- TiReB (space group Cmcm, orthorhombic): DFT (PBE) E_f -0.70 eV atom⁻¹